Computed values

[PBE0-D3(BJ)//ωB97X-D3(BJ)] the gas-phase dissociative electron attachment e⁻ + NiCl2(NH3) → NiCl2⁻ + NH3 (remark: not checked against measurements): thermochemical reaction threshold ΔE(0 K) = -1.63 eV
[ωB97M-V//ωB97X-D3(BJ)] gas-phase dissociative electron attachment e⁻ + SbCl2(NHMe) → SbCl(NHMe)⁻ + Cl (remark: not checked against measurements): thermochemical reaction threshold ΔE(0 K) = 1.96 eV
[PBE0-D3(BJ)//ωB97X-D3(BJ)] electron-capture-induced dissociation of vapor-phase W(PF3) into PF3 and W⁻ (remark: not checked against measurements; includes a large, rough spin-orbit shift; a ground state's spin is unsure): thermochemical reaction threshold ΔE(0 K) = 0.25 eV
[ωB97M-V//ωB97X-D3(BJ)] the gas-phase dissociative electron attachment e⁻ + WHF4 → WF4 + H⁻ (remark: not checked against measurements): thermochemical reaction threshold ΔE(0 K) = 1.52 eV
[ωB97M-V//ωB97X-D3(BJ)] electron ionization of gaseous MnCl(CO)4 with neutral loss of MnCl(CO)3 to leave CO⁺ and 2 free electrons (remark: not checked against measurements): thermochemical reaction threshold ΔE(0 K) = 15.09 eV
[B2GP-PLYP-D3(BJ)//ωB97X-D3(BJ)] gas-phase dissociative electron attachment e⁻ + PtHMe3 → PtMe3 + H⁻ (remark: not checked against measurements): thermochemical reaction threshold ΔE(0 K) = 1.80 eV
[ωB97M-V//ωB97X-D3(BJ)] gas-phase dissociative electron attachment e⁻ + SnF4(NCMe) → SnF4⁻ + MeCN, NCMe: acetonitrile (remark: not checked against measurements): thermochemical reaction threshold ΔE(0 K) = -1.71 eV
[B2GP-PLYP-D3(BJ)//ωB97X-D3(BJ)] reaction MoSF3(g) + e⁻ → MoF3⁺(g) + S(g) + 2e⁻ (remark: not checked against measurements): thermochemical reaction threshold ΔE(0 K) = 13.52 eV